pseudomorphic Al0.25Ga0.75N on GaN(0001), Ga atom (bonded to 4 N at 1.95 to 1.96 Å; 6.1 Å into the Al0.25Ga0.75N from the interface at the N face (000-1) of GaN) in a stack by HSE (remark: one small model of the interface; the alloy is an ordered stand-in) → ground-state intrinsic atomic orbital (IAO) charge on the gallium atom 0.85 e
GaN with Si$_3$N$_4$ films on its polar faces, Ga atom (bonded to 3 N at 1.87 to 1.89 Å; 2.7 Å from the defect's centre; 1.1 Å into the GaN from the interface at the Ga face (0001) of GaN) at an N vacancy (charge +1; 1.5 Å into the amorphous Si3N4 from the interface at the Ga face (0001) of GaN) in a stack by HSE (remark: one small model of the interface; a bond of the stack has broken) → ground-state intrinsic atomic orbital (IAO) charge on the gallium atom 0.93 e
SiO2 on the polar faces of GaN, Ga atom (bonded to 1 H at 1.82 Å and 4 N at 1.97 to 2.02 Å; bonded to the added H; 5.8 Å into the GaN from the interface at the Ga face (0001) of GaN) at interstitial H (charge -1; 5.2 Å into the GaN from the interface at the Ga face (0001) of GaN) in a stack by HSE (remark: one small model of the interface) → ground-state intrinsic atomic orbital (IAO) charge on the gallium atom 0.82 e